First-principles data

| formula | symmetry | case | theory | remark | result | expt. |
|---|---|---|---|---|---|---|
| 2H-carborundum | P6₃mc | (0001) plane strained biaxially by +2%, remaining dimensions unchanged | PBEsol | - | energy relative to the unstrained cell 15.03 meV/atom; mean in-plane stress, positive in tension 11.22 GPa | - |
| fluorite hafnium dioxide | - | pressurized to 16 GPa | PBEsol | - | density 11.46 g/cm³ | HfO2 (fluorite, Fm-3m) at ambient pressure: density 10.3 g/cm³ (high-temperature phase) |
| BaNi₂Sb₂O₈ | R3 | - | CHGNet 0.3.0 (machine-learned potential) | without LO-TO splitting | highest zone-center phonon frequency 656 cm-1 | - |
| ordered AlP₀.₅As₀.₅ | P4̄m2 | in the Ga₂PAs lattice | PBEsol | - | lowest optical phonon at the zone centre (negative if imaginary) 110.7 cm⁻¹; mean electronic relative permittivity 8.861; long-wavelength refractive index (mean over directions) 2.977 | - |
| Ag3Sn4 | Amm2 | on the lattice of Ag3In4 | r2SCAN | - | mean distance to the nearest neighbour 2.925 Å; mean distance from the Sn site to its first shell of neighbours 3.164 Å | - |
| CuCo₂AlO₄ | C2/m | (001) plane strained biaxially by +1.5%, remaining dimensions unchanged | PBEsol | - | mean distance to the nearest neighbour 1.897 Å; shortest distance from Al to its first shell of neighbours 1.893 Å; longest distance from Al to its first shell of neighbours 1.893 Å | - |
| Fe₃Co₂Pd | Cmmm | - | PBE | - | net magnetic moment 2.09 μB/atom | - |
| Fe₃Rh | Fm3̄m | in the Fe₃Al lattice | MACE-MPA-0 (machine-learned potential) | without LO-TO splitting | highest zone-center phonon frequency 237 cm-1 | - |
| CoNi₃Si₄ | Pmc2₁ | +2.4% biaxial strain parallel to (001) | GFN1-xTB (tight binding) | doubtful: it relaxed to a cell whose proportions differ from the given one's by over 8% | energy relative to the unstrained cell 6.148 meV/atom; mean in-plane stress, positive in tension 2.548 GPa | - |
| hexagonal Rb3Sb | P63/mmc | - | PBE+D3 | doubtful: the gap is so narrow that the bands may be crossed or inverted | theoretical band gap 0.12 eV | Rb3Sb (β, cubic): band gap 1.0 eV |
| Sr₃InCrO₆ | R3̄c | - | PBE+U | - | net magnetic moment 0.00 μB/atom | - |
| CsNaS | P4/nmm | - | WC | - | theoretical band gap 2.29 eV | - |
| AgCo₂Ni | I4/mmm | - | BLYP | - | net magnetic moment 1.00 μB/atom | - |
| Mo₆PtSi | Pm3̄ | - | WC | doubtful | density of states within about 0.2 eV of the Fermi level 0.436 states/eV per atom | - |
| α-quartz SiO2 | P3121 | -1.2% biaxial strain in the (0001) plane | PBEsol | - | strain normal to the (0001) plane 0.211 % | - |
| MoSSe | - | two-dimensional (2D) nanosheet | PBEsol | without LO-TO splitting | highest zone-center phonon frequency 393 cm-1 | - |